Computed values

monoclinic HfO2 (P21/c), Y on Hf's site next to interstitial H, net spin 1 μB at charge -1 and 0 μB at charge -2, in a metastable form at charge -1; DD-r2SCAN (remark: one charge is never the lowest (negative U); the pair isn't bound at some charges; the host also self-traps holes; such values missed their lab check); PL FWHM (0 K, hole capture, initial charge -2): 0.55 eV
4H-SiC (P63mc), Cl on C's site next to interstitial H, on the hexagonal site of C, net spin 0 μB at charge 0 and 1 μB at charge -1; DD-r2SCAN (remark: a lower electronic state was found; depends on the cell's size; such values missed their lab check); PL FWHM (0 K, hole capture, initial charge -1): 0.40 eV
alpha-aluminum oxide, Cl incorporated on the O sublattice, spin state with total moment 1 μB for defect charge 0 and 0 μB for defect charge -1; HISS (remark: one charge is never the lowest (negative U); such values missed their lab check); PL FWHM (0 K, hole capture, initial charge -1): 0.86 eV
β-silicon nitride, C incorporated on the Si sublattice neighboring Ti incorporated on the Si sublattice, spin state with total moment 0 μB for defect charge 0 and 1 μB for defect charge -1, metastable form of the defect at charge 0; HISS (remark: such values missed their lab check); FWHM at 0 K of the luminescence from electron capture by a centre of charge 0: 0.62 eV; PL FWHM (0 K, hole capture, initial charge -1): 0.60 eV
wurtzite aluminum nitride (P6_3mc, No. 186), Ca incorporated on the Al sublattice neighboring an Al monovacancy, spin state with total moment 0 μB for defect charge 0 and 1 μB for defect charge -1; HISS (remark: a lower electronic state was found; such values missed their lab check); FWHM at 0 K of the luminescence from electron capture by a centre of charge 0: 0.69 eV; PL FWHM (0 K, hole capture, initial charge -1): 0.68 eV